Calculated properties

formula  space group  system  theory  remark  result
SrRhO6I  No. 149  -  r2SCAN+D3(BJ)-ATM  -  lowest ω_opt(Γ) (< 0 if imaginary) 131.8 cm-1; ⟨ε∞⟩ 4.375; long-wavelength index of refraction (isotropic average) 2.092; birefringence n∥ − n⊥ relative to the optic axis -0.492
Sc3PdN  No. 140  -  SCAN+rVV10  -  density of states within about 0.2 eV of the Fermi energy 0.960 states/eV per atom
MgAu2ZnAl  P3m1  -  DFT-LDA  -  atomic volume 17.4 A^3/atom
Ta5Cr  No. 12  under uniaxial strain of -1% in the [001] direction  GGA-PBEsol  -  lowest ω_opt(Γ) (< 0 if imaginary) 102.6 cm-1
Pt2Zn2Sn  P-3m1  -  GGA-PBEsol  -  bulk modulus 141 GPa
Mg5SSe4  No. 139  -  SevenNet-l3i5 (machine-learned potential)  -  lowest ω_opt(Γ) (< 0 if imaginary) 60.92 cm-1
BiCuO4  No. 65  +0.5% equibiaxial strain in (001)  HISS  doubtful: it relaxed to a cell whose proportions differ from the given one's by over 8%; without LO-TO splitting  highest phonon wavenumber at q = 0 (without LO–TO splitting) 767 cm-1
Hf2Ti2Al3  P6/mmm  -  HSE06 hybrid DFT  -  atomic volume 17.9 A^3/atom
GaAl4BP6  Cm  -  r2SCAN+D3(BJ)  -  ⟨ε∞⟩ 8.334; long-wavelength index of refraction (isotropic average) 2.887
Ni3C (trinickel carbide)  No. 167  +1% equibiaxial strain in (10-10)  PET-OMAD-S (machine-learned potential)  -  lowest ω_opt(Γ) (< 0 if imaginary) 136.1 cm-1
Sc2AlTl  No. 225  -  GGA-PBEsol  -  atomic volume 20.7 A^3/atom
ZnSnSeO6  No. 149  -  GGA-PBEsol  doubtful  static εr 16.8
Ge3C  R3m  -  r2SCAN meta-GGA  -  intraband plasma frequency ωp (isotropic average) 1.898 eV; Drude ħω_p (ab-plane component) 2.225 eV; ρ0λ averaged over transport directions 73.13 10⁻¹⁶ Ω m²; in-plane ρλ product 55.96 10⁻¹⁶ Ω m²; product of resistivity and electron mean free path along the c direction 189.4 10⁻¹⁶ Ω m²
Mg2ZrLi  No. 123  -  DFT-LDA  -  atomic volume 19.9 A^3/atom
CsRbHg2Bi2  No. 99  -  GGA-PBEsol  without LO-TO splitting  highest phonon wavenumber at q = 0 (without LO–TO splitting) 87 cm-1
MoSTe  No. 160  -  GW (G₀W₀@r2SCAN)  -  calculated Eg^dir 1.828 eV